Q: What does r²SCAN give for the (010) surface plane of Ca3Pt4Ga2 [C2/m] (6.4-Å-thick slab)?
A: The mean nearest-neighbour (NN) spacing is 2.647 angstrom, the film thickness t from the outermost nuclear positions is 4.279 angstrom and the shortest interatomic contact is 2.462 angstrom.

Q: What does r²SCAN give for the (110) surface plane of AgAuPdSn [F-43m] (13.8-Å-thick slab)?
A: The mean nearest-neighbour (NN) spacing is 2.794 angstrom, the film thickness t from the outermost nuclear positions is 12.27 angstrom and the shortest interatomic contact is 2.738 angstrom.

Q: What does GGA-PBEsol give for a (001) film of YbPdZn (about 8 Å thick, with Ce for the outermost Yb)?
A: The mean nearest-neighbour (NN) spacing is 2.676 angstrom, the geometric thickness (center to center of the outermost atoms) is 6.706 angstrom and the distance from a substituted site to the nearest host atom in the film is 2.789 angstrom.

Q: What does r²SCAN give for the (110) surface plane of IrCoAl2 [P4/mmm] (8.3-Å-thick slab)?
A: The mean nearest-neighbour (NN) spacing is 2.482 angstrom, the film thickness t from the outermost nuclear positions is 6.521 angstrom and the shortest interatomic contact is 2.412 angstrom.

Q: What does GGA-PBEsol give for a (001) film of Mo (about 8 Å thick, with W for the outermost Mo)?
A: The mean nearest-neighbour (NN) spacing is 2.490 angstrom, the geometric thickness (center to center of the outermost atoms) is 7.129 angstrom and the distance from a substituted site to the nearest host atom in the film is 2.322 angstrom.

Q: What does r²SCAN give for the (100) surface plane of Zr2PtSi2 [P4/mbm] (9.5-Å-thick slab)?
A: The mean nearest-neighbour (NN) spacing is 2.560 angstrom, the film thickness t from the outermost nuclear positions is 8.394 angstrom and the shortest interatomic contact is 2.373 angstrom.

Task: estimate the r²SCAN result for the (11-20) surface plane of Ta2MoCrN4 [P-6m2] (4.2-Å-thick slab).
Answer: mean nearest-neighbour (NN) spacing 2.037 angstrom, film thickness t from the outermost nuclear positions 2.785 angstrom and shortest interatomic contact 1.928 angstrom

Q: What does HSE give for the (11-20) surface plane of Mg2SeTe [R3m] (10.9-Å-thick slab)?
A: The mean nearest-neighbour (NN) spacing is 2.590 angstrom, the film thickness t from the outermost nuclear positions is 9.458 angstrom and the shortest interatomic contact is 2.489 angstrom.

Task: estimate the r²SCAN result for the (001) surface plane of AuAsTe [C2/m] (6.6-Å-thick slab).
Answer: mean nearest-neighbour (NN) spacing 2.549 angstrom, film thickness t from the outermost nuclear positions 4.745 angstrom and shortest interatomic contact 2.473 angstrom

Q: What does r²SCAN give for the (11-20) surface plane of Pt2CuIn4 [R-3m] (8.6-Å-thick slab)?
A: The mean nearest-neighbour (NN) spacing is 2.643 angstrom, the film thickness t from the outermost nuclear positions is 6.709 angstrom and the shortest interatomic contact is 2.569 angstrom.

Task: estimate the r²SCAN result for the (110) surface of Zr8N2O3 [C2/m] (11.0 Å film).
Answer: mean nearest-neighbour (NN) spacing 2.217 angstrom, film thickness t from the outermost nuclear positions 9.308 angstrom and shortest interatomic contact 2.171 angstrom

Task: estimate the r²SCAN result for the (11-20) surface plane of CsPbTlBr6 [P312] (3.8-Å-thick slab).
Answer: mean nearest-neighbour (NN) spacing 2.754 angstrom, film thickness t from the outermost nuclear positions 3.756 angstrom and shortest interatomic contact 2.580 angstrom